Simulation summary

formula & space group & case & theory & remark & result \\
\hline
ilmenite-type ZnSiO3 & R-3 & Rh substituting for Si, 1 in 8 & BLYP & - & net spin moment of the cell 1 μB; largest spin moment on one atom 0.540 μB \\
F$_{2}$I$_{2}$O$_{6}$Sn & - & Cl dopant on an O site (site 1 of 3) in a sheet, substituted fraction x = 1/18 & WC & - & net spin moment of the cell 1 μB; largest spin moment on one atom 0.461 μB \\
Ca$_{3}$O$_{8}$V$_{2}$ & No. 12 & Fe dopant on a Ca site (site 1 of 2), substituted fraction x = 1/12 & r2SCAN & - & net spin moment of the cell 4 μB; largest spin moment on one atom 3.578 μB \\
chalcopyrite AgGaSe$_{2}$ & No. 122 & Co dopant on an Ag site, substituted fraction x = 1/8 & MS1 & - & net spin moment of the cell 2.074 μB; largest spin moment on one atom 2.113 μB \\
La3NiAlS7 & P63 & P substituting for S (site 3 of 3), 1 in 28 & r2SCAN & not the ground state & net spin moment of the cell 7 μB; largest spin moment on one atom 1.418 μB \\
BGa$_{3}$In$_{4}$P$_{8}$ & No. 3 & neutral In vacancy (site 2 of 4), periodic cell with 32 atoms & r2SCAN+D3(BJ)-ATM & doubtful: the moment doesn't fit the electron count, so bands are partly filled on this k-mesh & net spin moment of the cell 1.688 μB; largest spin moment on one atom 0.304 μB \\
hexagonal LaO$_{4}$P & - & Si dopant on a P site, substituted fraction x = 1/6 & PBEsol & - & net spin moment of the cell 1 μB; largest spin moment on one atom 0.138 μB \\
AgBr$_{2}$GaI$_{2}$ & No. 1 & neutral Ag vacancy, periodic cell with 30 atoms & AM05 & doubtful: the moment doesn't fit the electron count, so bands are partly filled on this k-mesh & net spin moment of the cell 0.640 μB; largest spin moment on one atom 0.071 μB \\
BiCa$_{2}$O$_{6}$Sb & No. 146 & Pb dopant on a Bi site, substituted fraction x = 1/4 & r2SCAN & - & net spin moment of the cell 1 μB; largest spin moment on one atom 0.170 μB \\
RbMgCrF6 & P312 & K substituting for Rb, 25% K & PBEsol & - & net spin moment of the cell 12 μB; largest spin moment on one atom 2.506 μB \\
FeIO$_{6}$Rb & No. 149 & neutral Ar interstitial, periodic cell with 27 atoms & LAK & - & net spin moment of the cell 6 μB; largest spin moment on one atom 1.853 μB \\
BiMnNa & No. 129 & neutral H interstitial, periodic cell with 24 atoms & r2SCAN & doubtful & net spin moment of the cell 0.333 μB; largest spin moment on one atom 4.081 μB \\
Cd7ZnS2Se6 & Pm & As substituting for S (next to 3 Cd and 1 Zn), 1 in 4 & r2SCAN & doubtful & net spin moment of the cell 0.337 μB; largest spin moment on one atom 0.108 μB \\
B$_{2}$F$_{8}$V & No. 12 & neutral F vacancy (site 1 of 3), periodic cell with 33 atoms & r2SCAN+D3(BJ) & - & net spin moment of the cell 10 μB; largest spin moment on one atom 2.582 μB \\
AuK$_{3}$Sn$_{4}$ & No. 59 & neutral Sn vacancy (site 2 of 2), periodic cell with 32 atoms & HSE06 & doubtful & net spin moment of the cell 0.000 μB \\
CoCuSn$_{4}$ & No. 123 & Mn dopant on a Cu site, substituted fraction x = 1/4 & PBEsol & doubtful & net spin moment of the cell 2.603 μB \\
Cl$_{5}$Cs$_{2}$IrO & No. 63 & Se dopant on an O site, substituted fraction x = 1/4 & r2SCAN & doubtful: two programs disagree under PBEsol & net spin moment of the cell 4 μB \\
Ba$_{3}$Cl$_{2}$In$_{2}$O$_{5}$ & No. 139 & S dopant on a Cl site, substituted fraction x = 1/4 & PBEsol & doubtful: the moment doesn't fit the electron count, so bands are partly filled on this k-mesh & net spin moment of the cell 0.750 μB; largest spin moment on one atom 0.367 μB \\
SrCO3 & Ama2 & B substituting for C, 1 in 6 & r2SCAN & - & net spin moment of the cell 1 μB; largest spin moment on one atom 0.280 μB \\
NiO$_{3}$Pt & No. 148 & F dopant on an O site, substituted fraction x = 1/24 & r2SCAN+rVV10 & not the ground state; doubtful & net spin moment of the cell 17 μB \\
Br$_{2}$CoH$_{4}$O$_{2}$ & No. 12 & Se dopant on a Br site, substituted fraction x = 1/6 & LDA+U & - & net spin moment of the cell 8 μB; largest spin moment on one atom 2.558 μB \\
ordered AlTe$_{0.5}$Se$_{0.5}$ & No. 156 & Zn dopant on an Al site (site 2 of 4), substituted fraction x = 1/16 & HSE06+D3(BJ) & doubtful & net spin moment of the cell 0.500 μB; largest spin moment on one atom 0.045 μB \\
Ni$_{2}$O$_{4}$Si & No. 227 & P dopant on a Si site, substituted fraction x = 1/8 & r2SCAN & - & net spin moment of the cell 31 μB; largest spin moment on one atom 1.677 μB \\
AcSe$_{4}$Tl$_{2}$Y & No. 10 & neutral Y antisite on the Tl site (site 1 of 2), periodic cell with 32 atoms & LDA & - & net spin moment of the cell 0.000 μB; largest spin moment on one atom 0.000 μB \\